{"compound": "Mg₃Zr₃Sc", "space_group": "No. 63", "method": "DFT-PBEsol", "mean atomic volume [Å3/atom]": 22}